Relaxed structures from a DFT study of interstitial O near the interface of monoclinic HfO2(001) on amorphous SiO2

They can include metastable forms and reference structures, such as a clean host or a free molecule. Learned potentials proposed many of the starting structures, and made any amorphous part.

A periodic cell (Hf50O179Si39, charge +1, net moment 1 μB), relaxed in r2SCAN:
268
Lattice="11.4649 0 0 0.1224 11.5557 0 0 0 26.6217" pbc="T T T"
O 0.556 4.079 0.044
O 2.87 8.653 0.047
O 10.528 1.817 0.093
O 7.949 8.863 0.113
O 3.467 11.34 0.101
O 1.209 6.726 0.226
O 6.17 4.198 0.316
O 2.819 2.314 0.511
O 9.642 5.29 0.499
O 0.59 9.308 0.527
O 7.455 0.238 0.665
O 5.474 7.041 0.706
Hf 5.672 11.417 0.733
Hf 3.567 6.789 0.882
Hf 9.996 9.016 0.981
Hf 0.809 2.227 1.209
Hf 7.785 4.486 1.249
Hf 9.141 0.779 1.4
Hf 4.738 3.214 1.384
Hf 2.412 10.095 1.53
Hf 0.136 5.576 1.575
O 3.616 4.927 1.748
Hf 6.831 7.989 1.665
O 1.2 0.306 1.775
O 8.315 2.674 1.814
O 5.869 9.721 1.914
O 10.632 7.344 2.01
O 5.477 1.459 2.384
O 10.142 10.683 2.416
O 0.915 3.768 2.537
O 7.753 6.165 2.461
O 3.285 8.345 2.545
O 10.826 1.742 2.735
O 8.619 8.664 2.729
O 6.304 4.018 2.83
O 3.873 10.966 2.771
O 1.642 6.262 2.855
O 3.54 2.854 3.227
O 10.312 5.098 3.22
O 8.155 0.55 3.303
O 1.264 9.734 3.287
O 5.879 7.562 3.483
Hf 0.334 11.546 3.648
Hf 7.143 2.279 3.684
Hf 2.614 4.618 3.691
Hf 9.493 6.958 3.704
Hf 4.831 9.333 3.74
Hf 3.972 1.053 4.022
Hf 10.857 3.342 4.14
Hf 1.767 7.924 4.125
Hf 8.666 10.291 4.099
Hf 6.315 5.681 4.163
O 1.938 0.78 4.409
O 8.855 3.03 4.509
O 4.319 5.377 4.483
O 6.65 10.014 4.467
O 11.223 7.552 4.575
O 5.862 1.294 5.044
O 1.303 3.619 5.099
O 8.214 5.912 5.118
O 10.549 10.531 5.061
O 3.641 8.229 5.16
O 11.143 1.452 5.338
O 6.594 3.761 5.39
O 2.059 6.058 5.433
O 8.938 8.368 5.379
O 4.359 10.7 5.36
O 3.591 2.028 5.913
O 8.275 11.275 5.943
O 10.492 4.372 5.963
O 1.365 8.937 5.964
O 5.952 6.575 6.058
Hf 1.588 1.717 6.275
Hf 8.474 4.042 6.339
Hf 10.841 8.603 6.344
Hf 6.273 10.939 6.294
Hf 3.927 6.337 6.369
Hf 9.899 0.402 6.705
Hf 5.321 2.726 6.708
Hf 3.11 9.634 6.749
Hf 0.763 5.042 6.778
Hf 7.696 7.329 6.781
O 2.117 11.413 7.048
O 8.961 2.222 7.134
O 4.356 4.509 7.145
O 6.692 9.096 7.108
O 11.309 6.836 7.248
O 6.206 1.027 7.666
O 1.644 3.335 7.711
O 10.879 10.26 7.666
O 8.561 5.638 7.775
O 3.989 7.928 7.779
O 4.77 10.499 7.949
O 0.089 1.276 7.951
O 7.002 3.61 7.998
O 9.341 8.182 8.029
O 2.434 5.892 8.058
O 8.827 0.074 8.527
O 4.277 2.405 8.549
O 11.149 4.687 8.646
O 2.028 9.283 8.6
O 6.648 7.015 8.705
Hf 7.898 1.855 8.899
Hf 5.657 8.784 8.943
Hf 1.068 11.097 8.876
Hf 3.315 4.166 8.958
Hf 10.218 6.498 9.065
Hf 4.698 0.576 9.286
Hf 9.368 9.819 9.347
Hf 0.145 2.863 9.363
Hf 7.081 5.181 9.429
Hf 2.468 7.485 9.436
O 2.697 0.235 9.66
O 7.379 9.551 9.708
O 9.624 2.418 9.878
O 5.059 4.87 9.882
O 0.498 7.099 9.95
O 11.258 10.083 10.239
O 6.576 0.825 10.265
O 2.028 3.107 10.292
O 8.944 5.366 10.404
O 4.38 7.709 10.43
O 0.446 0.954 10.541
O 7.311 3.276 10.536
O 5.137 10.203 10.531
O 2.772 5.563 10.661
O 9.621 7.928 10.71
O 4.304 1.574 11.098
O 8.961 10.954 11.134
O 2.081 8.761 11.197
O 11.264 3.781 11.297
Hf 2.304 1.141 11.523
O 6.681 6.073 11.533
Hf 9.201 3.612 11.587
Hf 7.063 10.469 11.592
Hf 4.687 5.891 11.652
Hf 11.459 8.337 11.702
Hf 6.113 2.193 11.802
Hf 10.601 0.018 11.855
Hf 1.595 4.468 11.986
Hf 3.947 9.425 11.96
O 7.453 8.736 12.343
O 2.985 11.041 12.313
Hf 8.358 7.017 12.356
O 4.947 3.822 12.549
O 1.524 7.251 12.63
O 9.622 1.657 12.828
O 10.935 9.886 12.761
O 7.192 0.677 12.886
O 2.509 2.819 12.861
O 7.596 3.086 13.045
O 9.402 4.934 13.056
O 10.436 7.138 13.148
O 4.104 7.69 13.086
O 5.447 10.482 13.113
O 0.7 0.65 13.155
O 3.197 5.433 13.248
O 0.574 5.074 13.545
O 4.752 1.538 13.637
Si 3.959 3.012 13.589
Si 8.223 1.721 13.67
Si 2.762 6.941 13.667
Si 10.588 5.655 13.898
Si 5.033 0.006 14.292
O 8.046 6.871 14.327
O 1.586 9.839 14.314
Si 0.834 11.309 14.5
O 3.745 3.432 15.089
O 2.329 7.43 15.146
O 3.936 10.992 15.141
O 10.803 11.06 15.12
O 8.17 1.711 15.29
O 6.164 0.22 15.402
O 8.979 9.09 15.376
O 10.423 5.342 15.475
Si 1.593 8.82 15.592
O 1.554 0.464 15.712
Si 8.248 7.662 15.707
O 11.506 8.646 15.984
Si 10.309 9.763 15.98
Si 6.854 1.406 16.247
O 5.926 2.743 16.375
O 6.816 7.895 16.387
Si 2.894 11.151 16.358
Si 4.53 3.58 16.491
O 4.696 5.174 16.663
O 2.398 9.641 16.75
O 9.104 6.926 16.902
Si 10.288 5.832 17.018
O 0.246 6.459 17.467
O 10.011 10.228 17.478
O 3.4 0.375 17.612
O 3.532 3.012 17.619
O 4.619 7.72 17.618
O 7.134 0.839 17.727
Si 6.118 8.347 17.756
O 6.278 9.942 17.834
Si 4.265 6.157 17.886
O 9.987 4.7 18.178
O 2.707 6.046 18.207
Si 3.023 1.727 18.448
O 1.432 1.727 18.705
Si 1.219 6.272 18.741
Si 6.94 11.126 18.72
O 5.168 5.607 19.11
O 6.716 7.73 19.147
Si 9.922 10.528 19.051
O 10.685 0.288 19.341
O 8.352 10.731 19.41
Si 10.71 4.348 19.626
O 0.739 4.973 19.571
O 1.113 7.573 19.67
Si 0.261 1.427 19.8
O 3.86 1.717 19.822
O 5.818 11.403 19.842
O 10.845 2.772 19.938
O 10.516 9.273 19.894
Si 6.237 6.432 19.991
O 7.506 5.514 20.34
O 1.522 10.018 20.405
Si 0.478 8.783 20.495
Si 4.583 0.59 20.721
O 9.943 5.013 20.896
O 1.012 0.934 21.17
O 5.455 6.784 21.375
O 3.544 11.272 21.428
O 6.621 1.803 21.533
Si 1.936 11.111 21.527
Si 8.503 5.216 21.579
O 5.36 1.198 22.035
O 5.427 4.155 21.989
O 0.327 8.368 22.061
O 8.018 3.858 22.357
Si 6.576 3.133 22.51
Si 5.117 5.67 22.501
O 8.42 6.459 22.641
O 3.618 5.73 23.043
O 1.489 10.527 22.986
Si 0.569 9.232 23.407
O 6.096 5.912 23.764
Si 7.46 6.729 23.941
O 6.251 2.586 24.01
O 10.611 9.702 23.989
O 10.207 0.659 24.316
O 1.757 4.636 24.348
O 7.12 8.266 24.255
O 11.246 2.984 24.408
Si 3.271 5.141 24.518
O 3.638 1.435 24.589
O 1.247 8.356 24.587
O 8.21 10.549 24.568
O 10.765 5.515 24.75
Si 9.769 10.779 24.825
Si 4.919 2.443 24.906
O 4.213 3.888 24.939
Si 0.369 4.351 25.051
Si 11.137 1.603 25.192
O 8.189 6.086 25.243
Si 7.249 9.481 25.326
O 3.472 6.228 25.644
O 1.188 1.099 25.653
Si 9.715 6.218 25.754
O 5.898 10.209 25.773
Si 2.825 1.118 25.961
O 10.181 7.716 26.033
Si 1.357 8.208 26.187
O 5.27 1.844 26.4
O 9.973 10.775 26.443

A periodic cell (Hf50O179Si39, charge +1, net moment 1 μB), relaxed in r2SCAN:
268
Lattice="11.4649 0 0 0.1224 11.5557 0 0 0 26.6217" pbc="T T T"
O 10.502 1.836 0.11
O 0.535 4.081 0.056
O 2.879 8.642 0.1
O 7.939 8.839 0.113
O 3.45 11.318 0.082
O 1.171 6.72 0.21
O 6.154 4.16 0.296
O 2.767 2.299 0.495
O 9.645 5.301 0.532
O 0.583 9.314 0.526
O 7.45 0.255 0.62
O 5.468 7.01 0.75
Hf 5.675 11.406 0.709
Hf 3.562 6.78 0.963
Hf 9.99 9.017 0.992
Hf 0.782 2.237 1.238
Hf 7.758 4.493 1.244
Hf 9.118 0.792 1.414
Hf 4.732 3.196 1.391
Hf 0.132 5.579 1.599
Hf 2.414 10.104 1.562
Hf 6.828 7.985 1.689
O 1.197 0.317 1.775
O 8.313 2.691 1.81
O 3.616 4.899 1.75
O 5.865 9.727 1.894
O 10.631 7.354 2.002
O 5.477 1.447 2.358
O 10.132 10.689 2.401
O 7.752 6.163 2.468
O 0.915 3.772 2.551
O 3.298 8.353 2.569
O 10.815 1.746 2.746
O 8.618 8.669 2.727
O 6.295 4.02 2.821
O 1.682 6.272 2.824
O 3.873 10.971 2.768
O 3.545 2.853 3.227
O 10.331 5.117 3.239
O 8.142 0.56 3.287
O 1.257 9.74 3.277
O 5.89 7.579 3.498
Hf 0.218 0.004 3.663
Hf 7.149 2.299 3.695
Hf 2.625 4.62 3.708
Hf 9.499 6.971 3.722
Hf 4.843 9.351 3.755
Hf 3.978 1.057 4.033
Hf 1.78 7.932 4.136
Hf 8.673 10.303 4.106
Hf 10.864 3.353 4.167
Hf 6.324 5.687 4.181
O 1.943 0.788 4.408
O 8.86 3.038 4.509
O 4.327 5.39 4.477
O 6.661 10.029 4.46
O 11.234 7.557 4.566
O 5.871 1.317 5.034
O 10.556 10.553 5.049
O 1.318 3.638 5.105
O 8.23 5.929 5.122
O 3.657 8.249 5.162
O 11.158 1.47 5.341
O 4.378 10.728 5.347
O 6.607 3.783 5.386
O 2.071 6.08 5.42
O 8.957 8.389 5.378
O 3.601 2.048 5.905
O 1.37 8.972 5.924
O 8.286 11.302 5.93
O 10.505 4.383 5.968
O 5.964 6.591 6.057
Hf 1.6 1.737 6.292
Hf 10.86 8.619 6.349
Hf 6.286 10.961 6.301
Hf 8.486 4.056 6.355
Hf 3.935 6.357 6.385
Hf 9.913 0.417 6.715
Hf 5.324 2.75 6.72
Hf 3.115 9.653 6.747
Hf 0.782 5.063 6.793
Hf 7.709 7.346 6.795
O 2.146 11.445 7.042
O 8.979 2.236 7.134
O 4.372 4.532 7.141
O 6.724 9.124 7.103
O 11.328 6.857 7.241
O 10.889 10.275 7.649
O 6.22 1.048 7.66
O 1.661 3.351 7.715
O 8.585 5.651 7.777
O 4.012 7.955 7.77
O 4.789 10.52 7.933
O 0.108 1.289 7.953
O 7.023 3.626 7.996
O 2.453 5.917 8.049
O 9.36 8.191 8.04
O 8.833 0.079 8.524
O 4.286 2.429 8.543
O 2.013 9.296 8.511
O 11.163 4.707 8.63
O 6.673 7.034 8.687
Hf 7.92 1.872 8.906
Hf 5.674 8.807 8.945
Hf 1.097 11.111 8.88
Hf 3.331 4.208 8.981
Hf 10.243 6.514 9.077
Hf 4.715 0.596 9.287
Hf 0.172 2.892 9.373
Hf 7.109 5.206 9.437
Hf 9.39 9.83 9.358
Hf 2.502 7.554 9.459
O 2.717 0.248 9.67
O 7.403 9.528 9.732
O 9.647 2.434 9.872
O 5.102 4.891 9.864
O 0.538 7.099 9.935
O 11.27 10.122 10.211
O 6.602 0.836 10.257
O 2.034 3.173 10.306
O 8.973 5.385 10.411
O 4.437 7.733 10.396
O 0.471 0.989 10.547
O 7.342 3.293 10.535
O 5.146 10.23 10.514
O 2.837 5.601 10.649
O 9.7 7.917 10.741
O 4.327 1.62 11.074
O 2.119 8.844 11.115
O 8.977 10.954 11.141
O 11.264 3.867 11.265
Hf 2.326 1.206 11.527
O 6.724 6.117 11.519
Hf 9.225 3.624 11.588
Hf 4.72 5.921 11.634
Hf 7.073 10.451 11.604
Hf 0.126 8.256 11.72
Hf 6.14 2.196 11.793
Hf 10.76 11.536 11.827
Hf 3.863 9.465 11.901
Hf 1.564 4.588 12.034
Hf 8.425 7.021 12.366
O 7.545 8.754 12.384
O 3.037 11.145 12.362
O 5.019 3.858 12.496
O 1.474 6.888 12.593
O 11.018 9.844 12.728
O 9.65 1.652 12.8
O 2.545 2.885 12.847
O 7.216 0.665 12.89
O 7.617 3.074 13.05
O 4.024 7.713 13.01
O 9.368 4.931 13.09
O 5.479 10.501 13.085
O 0.695 0.661 13.152
O 10.493 7.073 13.191
O 3.3 5.388 13.289
Si 4.001 3.103 13.542
O 4.797 1.602 13.606
Si 8.259 1.707 13.645
Si 2.735 6.883 13.601
O 0.496 4.782 13.67
Si 10.601 5.577 13.935
Si 5.056 0.053 14.224
O 1.61 9.825 14.271
O 8.07 6.896 14.356
Si 0.832 11.288 14.46
O 3.863 3.483 15.068
O 2.335 7.406 15.09
O 3.942 11.038 15.054
O 10.802 11.019 15.09
O 8.212 1.687 15.275
O 6.139 0.254 15.401
O 10.403 5.362 15.539
Si 1.637 8.8 15.537
O 8.973 9.09 15.529
O 1.527 0.427 15.705
Si 8.226 7.646 15.749
O 11.555 8.626 15.966
Si 10.363 9.741 15.989
Si 6.894 1.406 16.223
Si 2.921 11.148 16.273
O 6.006 2.764 16.43
O 6.769 7.856 16.404
Si 4.613 3.607 16.474
O 4.773 5.195 16.727
O 2.472 9.623 16.68
O 9.027 6.894 16.984
Si 10.235 5.832 17.065
O 3.443 0.383 17.524
O 10.221 10.243 17.517
O 3.565 3.034 17.564
O 0.142 6.538 17.582
O 7.206 0.81 17.702
O 4.576 7.736 17.665
Si 6.098 8.327 17.773
Si 4.226 6.165 17.904
O 6.336 9.916 17.853
O 2.644 6.011 18.133
O 9.992 4.666 18.219
Si 3.093 1.728 18.358
O 1.508 1.75 18.688
Si 7.025 11.106 18.694
Si 1.203 6.288 18.752
Si 10.035 10.569 19.056
O 5.015 5.658 19.22
O 6.669 7.713 19.179
O 2.053 10.425 19.264
O 10.823 0.29 19.438
O 8.46 10.731 19.385
O 3.934 1.722 19.727
Si 10.686 4.35 19.677
O 0.672 5.087 19.691
O 1.273 7.631 19.685
Si 0.383 1.472 19.81
O 5.928 11.384 19.853
O 10.955 2.785 19.982
Si 6.16 6.441 20.042
O 10.677 9.355 19.971
O 7.408 5.473 20.324
O 1.794 10.042 20.532
Si 0.542 8.717 20.554
Si 4.849 0.814 20.678
O 9.815 4.871 20.938
O 1.19 0.978 21.182
O 5.863 1.731 21.502
O 5.458 6.829 21.462
Si 8.341 5.033 21.568
O 3.83 11.54 21.583
Si 2.249 11.359 21.739
O 5.223 4.201 21.969
O 0.536 8.446 22.115
O 7.759 3.613 22.156
Si 6.256 3.023 22.382
Si 5.035 5.707 22.556
O 8.315 6.215 22.698
O 1.708 10.577 23.027
O 3.545 5.844 23.101
Si 0.712 9.318 23.483
O 6.016 5.824 23.836
O 6.055 2.475 23.897
O 10.748 9.83 23.947
Si 7.398 6.613 24.002
O 10.117 0.708 24.331
O 7.102 8.173 24.258
O 11.255 2.978 24.415
O 1.702 4.698 24.354
O 8.258 10.418 24.501
O 3.524 1.425 24.573
Si 3.216 5.186 24.562
O 1.335 8.399 24.623
O 10.704 5.495 24.757
Si 9.775 10.785 24.822
Si 4.802 2.432 24.902
O 4.134 3.891 24.909
Si 0.334 4.359 25.072
Si 11.094 1.609 25.214
O 8.145 6.029 25.317
Si 7.257 9.415 25.311
O 1.126 1.028 25.633
O 3.454 6.231 25.71
O 5.925 10.198 25.727
Si 9.69 6.218 25.786
Si 2.755 1.086 25.975
O 10.148 7.73 25.997
Si 1.377 8.208 26.234
O 5.204 1.83 26.367
O 9.971 10.768 26.426

A periodic cell (Hf50O179Si39, charge +2), relaxed in r2SCAN:
268
Lattice="11.4649 0 0 0.1224 11.5557 0 0 0 26.6217" pbc="T T T"
O 0.539 4.077 0.048
O 10.482 1.828 0.098
O 2.847 8.647 0.076
O 7.927 8.863 0.121
O 3.45 11.338 0.102
O 1.177 6.726 0.227
O 6.155 4.16 0.28
O 2.794 2.309 0.528
O 9.633 5.273 0.521
O 0.561 9.314 0.527
O 7.419 0.265 0.647
Hf 5.625 11.409 0.747
O 5.422 7.001 0.764
Hf 3.502 6.781 0.979
Hf 9.973 9.004 0.998
Hf 0.772 2.225 1.218
Hf 7.763 4.484 1.243
Hf 9.126 0.772 1.408
Hf 4.71 3.197 1.377
Hf 2.393 10.098 1.549
Hf 0.118 5.565 1.59
Hf 6.813 7.972 1.669
O 1.185 0.308 1.781
O 8.29 2.669 1.794
O 3.608 4.894 1.757
O 5.862 9.714 1.905
O 10.627 7.342 2.016
O 5.464 1.451 2.35
O 10.126 10.677 2.419
O 0.906 3.764 2.547
O 7.745 6.156 2.458
O 3.281 8.354 2.562
O 10.799 1.739 2.732
O 8.601 8.656 2.728
O 6.29 4.016 2.811
O 1.681 6.268 2.818
O 3.877 10.968 2.753
O 3.548 2.849 3.235
O 10.317 5.102 3.233
O 8.134 0.549 3.293
O 1.254 9.735 3.289
O 5.883 7.568 3.493
Hf 7.134 2.286 3.687
Hf 2.614 4.609 3.703
Hf 9.488 6.961 3.718
Hf 4.834 9.338 3.749
Hf 0.326 11.55 3.661
Hf 3.963 1.048 4.031
Hf 1.766 7.922 4.139
Hf 8.661 10.291 4.106
Hf 10.855 3.34 4.155
Hf 6.313 5.677 4.17
O 1.934 0.78 4.407
O 8.848 3.032 4.496
O 4.317 5.384 4.476
O 6.648 10.018 4.464
O 11.224 7.55 4.572
O 5.858 1.301 5.031
O 1.306 3.621 5.104
O 8.215 5.915 5.118
O 10.547 10.535 5.061
O 3.644 8.235 5.162
O 11.143 1.456 5.334
O 4.36 10.711 5.348
O 6.593 3.767 5.379
O 2.057 6.063 5.419
O 8.942 8.374 5.377
O 3.591 2.027 5.914
O 8.275 11.282 5.939
O 10.493 4.368 5.965
O 1.365 8.944 5.955
O 5.954 6.577 6.057
Hf 1.587 1.725 6.285
Hf 8.474 4.046 6.343
Hf 10.842 8.608 6.349
Hf 6.275 10.947 6.298
Hf 3.927 6.345 6.374
Hf 9.901 0.406 6.712
Hf 5.32 2.735 6.711
Hf 3.113 9.643 6.749
Hf 0.768 5.048 6.785
Hf 7.698 7.333 6.789
O 2.122 11.423 7.039
O 8.962 2.223 7.125
O 4.359 4.516 7.136
O 6.705 9.107 7.103
O 11.312 6.84 7.239
O 6.211 1.035 7.659
O 1.652 3.34 7.715
O 10.884 10.264 7.662
O 8.573 5.639 7.775
O 3.999 7.939 7.775
O 0.095 1.286 7.947
O 4.777 10.507 7.936
O 7.01 3.617 7.989
O 2.443 5.904 8.049
O 9.349 8.185 8.033
O 8.836 0.077 8.533
O 4.287 2.419 8.547
O 11.156 4.697 8.637
O 2.028 9.295 8.566
O 6.664 7.022 8.696
Hf 7.908 1.864 8.899
Hf 5.668 8.792 8.942
Hf 1.079 11.11 8.876
Hf 3.326 4.185 8.964
Hf 10.231 6.504 9.065
Hf 4.705 0.583 9.282
Hf 0.157 2.879 9.368
Hf 7.097 5.188 9.43
Hf 2.493 7.514 9.444
Hf 9.387 9.821 9.357
O 2.702 0.26 9.649
O 7.397 9.54 9.717
O 9.635 2.443 9.866
O 5.086 4.877 9.868
O 0.521 7.1 9.929
O 11.279 10.095 10.228
O 6.591 0.824 10.257
O 2.032 3.145 10.304
O 8.96 5.384 10.415
O 4.416 7.721 10.412
O 0.454 0.976 10.54
O 7.327 3.282 10.528
O 5.145 10.213 10.516
O 2.817 5.579 10.648
O 9.665 7.925 10.725
O 4.316 1.592 11.083
O 8.98 10.941 11.143
O 2.112 8.773 11.176
O 11.269 3.837 11.287
Hf 2.314 1.186 11.518
O 6.709 6.084 11.531
Hf 9.217 3.624 11.587
Hf 4.716 5.883 11.65
Hf 7.066 10.475 11.59
Hf 11.538 8.278 11.707
Hf 6.131 2.191 11.797
Hf 10.754 11.546 11.847
Hf 3.924 9.411 11.924
Hf 1.59 4.54 11.999
Hf 8.402 7.015 12.347
O 7.48 8.736 12.336
O 3.028 11.075 12.292
O 4.993 3.827 12.523
O 1.489 6.966 12.592
O 10.993 9.847 12.733
O 9.656 1.655 12.795
O 2.53 2.859 12.848
O 7.218 0.674 12.87
O 7.625 3.079 13.03
O 4.061 7.66 13.034
O 0.745 0.643 13.13
O 9.389 4.937 13.09
O 5.454 10.488 13.096
O 10.476 7.104 13.157
O 3.26 5.37 13.274
O 4.761 1.554 13.619
Si 8.262 1.712 13.64
Si 3.982 3.054 13.574
O 0.546 4.942 13.634
Si 2.751 6.87 13.634
Si 10.589 5.633 13.941
Si 5.044 0.02 14.273
O 8.091 6.934 14.334
O 1.641 9.823 14.267
Si 0.882 11.294 14.469
O 10.833 11.044 15.041
O 3.823 3.455 15.086
O 2.334 7.398 15.101
O 3.964 10.994 15.141
O 8.224 1.704 15.256
O 6.191 0.231 15.369
O 10.421 5.387 15.528
Si 1.616 8.793 15.54
O 8.964 9.148 15.479
O 1.572 0.432 15.708
Si 8.244 7.699 15.74
O 11.517 8.608 15.874
Si 10.369 9.771 15.951
Si 6.913 1.397 16.211
O 5.984 2.724 16.399
O 6.785 7.894 16.376
Si 2.914 11.118 16.355
Si 4.584 3.557 16.502
O 4.759 5.141 16.743
O 2.404 9.603 16.715
O 9.071 6.949 16.944
Si 10.268 5.871 17.072
O 10.282 10.29 17.458
O 3.412 0.309 17.633
O 3.559 2.948 17.584
O 0.19 6.547 17.563
O 4.587 7.708 17.611
O 7.261 0.796 17.663
Si 6.083 8.347 17.745
O 6.268 9.945 17.819
Si 4.239 6.146 17.911
O 2.665 5.994 18.148
O 9.981 4.713 18.21
Si 3.098 1.676 18.456
Si 7.067 11.083 18.644
O 1.524 1.703 18.799
Si 1.224 6.294 18.777
Si 10.062 10.501 19.027
O 6.678 7.751 19.145
O 5.07 5.668 19.212
O 8.472 10.625 19.293
O 10.761 0.269 19.451
O 0.702 5.032 19.64
Si 10.694 4.356 19.659
O 1.272 7.592 19.725
O 4.012 1.718 19.78
O 6.06 11.453 19.845
Si 0.32 1.443 19.857
O 10.893 2.779 19.941
O 10.616 9.221 19.858
Si 6.183 6.495 20.036
O 7.446 5.56 20.369
Si 0.554 8.771 20.526
O 1.543 10.058 20.496
Si 5.161 1.022 20.652
O 9.867 4.943 20.93
O 6.263 2.027 21.226
O 1.058 0.998 21.27
O 5.449 6.904 21.436
O 3.543 11.082 21.409
Si 8.426 5.183 21.597
Si 1.879 11.14 21.64
O 4.329 0.445 22.009
O 5.271 4.283 21.98
O 0.344 8.371 22.089
O 7.855 3.833 22.334
Si 6.378 3.164 22.358
Si 5.052 5.792 22.542
O 8.396 6.4 22.694
O 3.563 5.887 23.112
O 1.419 10.563 23.085
Si 0.531 9.221 23.448
O 6.025 2.426 23.774
O 6.047 5.931 23.809
Si 7.433 6.708 23.978
O 10.562 9.669 24.019
O 10.187 0.645 24.32
O 1.721 4.662 24.347
O 7.119 8.257 24.269
O 11.239 2.972 24.411
Si 3.229 5.175 24.534
O 3.518 1.446 24.59
O 1.229 8.344 24.607
O 8.175 10.557 24.57
Si 4.822 2.429 24.841
O 10.72 5.497 24.759
Si 9.734 10.773 24.833
O 4.185 3.906 24.876
Si 0.34 4.347 25.055
Si 11.1 1.599 25.204
O 8.145 6.072 25.299
Si 7.23 9.475 25.332
O 1.134 1.083 25.7
O 3.42 6.19 25.732
Si 9.686 6.202 25.776
O 5.879 10.207 25.781
Si 2.768 1.111 25.987
O 10.149 7.702 26.048
Si 1.34 8.211 26.204
O 5.235 1.855 26.332
O 9.927 10.777 26.456
